[r2SCAN meta-GGA] Ti3Zn2Ga in Cmmm: rigidity modulus = 65.5 GPa, Young's modulus = 166 GPa, Poisson coefficient = 0.27, calculated density = 6.16 g/cm3, modulus of hydrostatic compression = 118 GPa, universal elastic anisotropy index = 1.7
[r2SCAN meta-GGA] Ba4TiRu3O12 in R-3m: rigidity modulus = 57.9 GPa, Young's modulus = 152 GPa, Poisson coefficient = 0.31, calculated density = 6.71 g/cm3, modulus of hydrostatic compression = 133 GPa, universal elastic anisotropy index = 0.86
[r2SCAN meta-GGA] Th3Tl5 in Cmcm: rigidity modulus = 29.7 GPa, Young's modulus = 78.9 GPa, Poisson coefficient = 0.33, calculated density = 12.5 g/cm3, modulus of hydrostatic compression = 76.4 GPa, universal elastic anisotropy index = 0.05
[r2SCAN meta-GGA] RuIr in Pmma: rigidity modulus = 175 GPa, Young's modulus = 451 GPa, Poisson coefficient = 0.29, calculated density = 17.6 g/cm3, modulus of hydrostatic compression = 361 GPa, universal elastic anisotropy index = 0.48
[r2SCAN meta-GGA] Zr2ZnGa2 in Fdd2: rigidity modulus = 77.8 GPa, Young's modulus = 192 GPa, Poisson coefficient = 0.23, calculated density = 7.20 g/cm3, modulus of hydrostatic compression = 121 GPa, universal elastic anisotropy index = 0.05
[r2SCAN meta-GGA] BaPt2In in R-3m: rigidity modulus = 26.5 GPa, Young's modulus = 69.9 GPa, Poisson coefficient = 0.32, calculated density = 10.3 g/cm3, modulus of hydrostatic compression = 61.3 GPa, universal elastic anisotropy index = 0.93
[r2SCAN meta-GGA] La3TaPd12 in P4/mmm: rigidity modulus = 57.2 GPa, Young's modulus = 150 GPa, Poisson coefficient = 0.31, calculated density = 11 g/cm3, modulus of hydrostatic compression = 135 GPa, universal elastic anisotropy index = 0.03
[r2SCAN meta-GGA] Mg2MnB6 in Pbam: rigidity modulus = 160 GPa, Young's modulus = 369 GPa, Poisson coefficient = 0.15, calculated density = 3.47 g/cm3, modulus of hydrostatic compression = 174 GPa, universal elastic anisotropy index = 0.46